{"formula": "tetragonal LaCoGe3", "sg": "No. 107", "case": "element: La", "xc": "PBEsol, harmonic", "DFT-PBEsol per-axis ⟨u²⟩^(1/2) of La at T = 298 K [angstrom]": 0.078}